{"formula": "AlN:Gd (33.3 cat%), layered hexagonal structure with the layers fixed flat", "case": "epitaxially strained to the (0001) plane of the wurtzite phase at -2% biaxial strain, single Al₃₂Gd₁₆N₄₈ SQS", "xc": "HSE06 on r²SCAN+rVV10 geometries", "remark": "not checked against measurements; 4f levels left out", "VBM relative to the wurtzite film's VBM (anion-aligned) [eV]": 0.37, "E_CBM − E_CBM(wurtzite film), aligned at the anions [eV]": -0.62}